Q: What does DD-PBE0 on HSE06 geometries give for the cadmium interstitial (Cd<sub>i</sub>) in diamond cubic silicon [Fd-3m] (charge +1, spin 1/2, about Td symmetry, nucleus: Si with 4 Si at 2.34 to 2.35 Å, 4.88 Å from the atom with the most spin, mean of 4 alike) (remark: this charge is never the stable one; probably depends on the cell's size)?
A: The net spin on the atom (in its Voronoi cell) is 0.040 electrons.

Task: estimate the DD-PBE0 on HSE06 geometries result for a carbon substitutional on oxygen paired with a silicon substitutional on hafnium (CO–SiHf) in monoclinic hafnium oxide [P2<sub>1</sub>/c] (charge +3, spin 1/2, on the O site with 3 Hf at a mean 2.08 Å, about C1 symmetry, nucleus: Si with 4 O at 1.71 to 1.83 Å and 1 C at 1.84 Å, part of the defect, 1.84 Å from the atom with the most spin).
Answer: net spin on the atom (in its Voronoi cell) 0.025 electrons